DFT results

compound, space group, case, theory, remark, result
AlN, -, "Ir_Al, overall spin moment 2 μB when the defect charge is 0, 3 μB when it is -1", r2SCAN meta-GGA, "such barriers missed their lab check, and real ones can be far lower", classical capture barrier from the configuration-coordinate curves (electron capture at charge 0) 0.46 eV; Marcus capture barrier (electron capture at charge 0) 0.48 eV; Marcus capture barrier (hole capture at charge -1) 0.86 eV
monoclinic HfO2, -, "(N_i + Ti_Hf) complex, μ_tot(q = +3) = 0 μB, μ_tot(q = +2) = 1 μB, q = +2 in a metastable atomic configuration", HISS, "it has rearranged away from the named sites; such barriers missed their lab check, and real ones can be far lower", classical capture barrier from the configuration-coordinate curves (electron capture at charge +3) 0.86 eV; Marcus capture barrier (electron capture at charge +3) 0.87 eV
4H-CSi, -, "(V_Si + As_Si) complex, hk configuration on the Si sublattice, M = 1 μB (q = -2) and 0 μB (q = -3), metastable geometry in the -2 charge state", DD-r²SCAN, "such barriers missed their lab check, and real ones can be far lower", classical capture barrier from the configuration-coordinate curves (electron capture at charge -2) 0.02 eV; Marcus capture barrier (electron capture at charge -2) 0.02 eV
beta-Ga2O3, C2/m, "(V_O + C_O) complex, at O sites with 3 Ga neighbors (average 1.91 Å) and 4 Ga neighbors (average 2.01 Å), spin moment 1 μB in the +1 charge state and 0 μB in the 0 charge state, with the +1 charge state in a metastable structure", HISS, "one charge is never the lowest (negative U); the host also self-traps holes; from an extrapolated curve; such barriers missed their lab check, and real ones can be far lower", classical capture barrier from the configuration-coordinate curves (hole capture at charge 0) 0.84 eV
Ge, -, "Pd_Ge, overall spin moment 0 μB when the defect charge is 0, 1 μB when it is -1", DD-r²SCAN, "the spin is unsure; from an extrapolated curve; such barriers missed their lab check, and real ones can be far lower", classical capture barrier from the configuration-coordinate curves (hole capture at charge -1) 0.43 eV
ordered Hf0.5Zr0.5O2, Pc, "(H_i + Ta_Hf) complex, μ_tot(q = -1) = 1 μB, μ_tot(q = -2) = 0 μB, q = -1 in a metastable atomic configuration", HISS, "a lower electronic state was found; such barriers missed their lab check, and real ones can be far lower", classical capture barrier from the configuration-coordinate curves (electron capture at charge -1) 0.04 eV; Marcus capture barrier (electron capture at charge -1) 0.03 eV
AsGa, -, "Ru_i, overall spin moment 0 μB when the defect charge is +2, 1 μB when it is +1", DD-r²SCAN, "the carrier changes its orbital on the way; from an extrapolated curve; such barriers missed their lab check, and real ones can be far lower", classical capture barrier from the configuration-coordinate curves (electron capture at charge +2) 1.56 eV
beta-Si3N4, P63/m, "B on Si's site next to a vacancy of N, on the N site with 3 Si neighbours at a mean 1.73 Å, net spin 1 μB at charge -1 and 0 μB at charge -2", DD-r²SCAN, "one charge is never the lowest (negative U); the pair isn't bound at some charges; one vibration describes it poorly; such barriers missed their lab check, and real ones can be far lower", classical capture barrier from the configuration-coordinate curves (electron capture at charge -1) 0.04 eV; Marcus capture barrier (electron capture at charge -1) 0.01 eV; Marcus capture barrier (hole capture at charge -2) 1.28 eV
wurtzite GaN, P63mc, "Fe on Ga's site next to a vacancy of N, net spin 5 μB at charge +3 and 4 μB at charge +2, in a metastable form at charge +2", HISS, "from an extrapolated curve; such barriers missed their lab check, and real ones can be far lower", classical capture barrier from the configuration-coordinate curves (electron capture at charge +3) 1.81 eV
2H-WSe2, P63/mmc, "Re on W's site, net spin 1 μB at charge 0 and 0 μB at charge -1", HSE06 hybrid DFT, "such barriers missed their lab check, and real ones can be far lower", classical capture barrier from the configuration-coordinate curves (electron capture at charge 0) 0.03 eV; Marcus capture barrier (electron capture at charge 0) 0.03 eV; Marcus capture barrier (hole capture at charge -1) 1.81 eV
bixbyite In2O3, -, "Zn_In, 6-fold O-coordinated In site, mean distance 2.19 Å, total magnetic moment 2 μB for q = +1 and 1 μB for q = 0", HISS, "the same atoms are lower as another defect; the carrier changes its orbital on the way; the host also self-traps holes; from an extrapolated curve; such barriers missed their lab check, and real ones can be far lower", classical capture barrier from the configuration-coordinate curves (hole capture at charge 0) 0.01 eV
Si, -, "(C_Si + Bi_Si) complex, overall spin moment 1 μB when the defect charge is 0, 0 μB when it is -1", r2SCAN meta-GGA, "from an extrapolated curve; such barriers missed their lab check, and real ones can be far lower", classical capture barrier from the configuration-coordinate curves (hole capture at charge -1) 0.79 eV
zircon-type HfO4Si, -, "Fe_Hf, μ_tot(q = +1) = 7 μB, μ_tot(q = 0) = 6 μB, q = +1 in a metastable atomic configuration", HISS, "the spin is unsure; from an extrapolated curve; such barriers missed their lab check, and real ones can be far lower", classical capture barrier from the configuration-coordinate curves (hole capture at charge 0) 0.07 eV; Marcus capture barrier (hole capture at charge 0) 0.08 eV
α-quartz O2Si, P3_221, "(V_O + Zr_Si) complex, overall spin moment 1 μB when the defect charge is +1, 0 μB when it is 0", HISS, "one charge is never the lowest (negative U); such barriers missed their lab check, and real ones can be far lower", classical capture barrier from the configuration-coordinate curves (hole capture at charge 0) 0.74 eV; Marcus capture barrier (hole capture at charge 0) 0.51 eV
alpha-Al2O3, -, "(H_i + Mg_Al) complex, overall spin moment 2 μB when the defect charge is +2, 1 μB when it is +1", DD-r²SCAN, "it has rearranged away from the named sites; one charge is never the lowest (negative U); such barriers missed their lab check, and real ones can be far lower", classical capture barrier from the configuration-coordinate curves (hole capture at charge +1) 0.00 eV; Marcus capture barrier (hole capture at charge +1) 0.00 eV
A-type La2O3, -, "Ni_La, μ_tot(q = -1) = 2 μB, μ_tot(q = -2) = 1 μB, q = -2 in a metastable atomic configuration", DD-r²SCAN, "it has rearranged away from the named sites; one vibration describes it poorly; such barriers missed their lab check, and real ones can be far lower", classical capture barrier from the configuration-coordinate curves (electron capture at charge -1) 0.00 eV; Marcus capture barrier (electron capture at charge -1) 0.00 eV